Compound & System & Functional & Remark & Passivation reaction energy (negative if exothermic) exchanging atoms with Cl2 molecules (Fermi level at mid-gap of Ge) [eV] & Passivation reaction energy (negative if exothermic) from HCl, releasing 1/2 H2 (Fermi level at mid-gap of Ge) [eV] \\
\hline
Ge dangling bond (backed by two O and one Ge) with added Cl near the interface of GeO2 on Ge(001) (model 2) & depth in a-GeO2 = 1.2 Å, relative to interface 1 & HISS & one site in one model; the site was built around H, so may be tight; a lower structure may be missing; not checked against measurements & -1.91 & -0.89 \\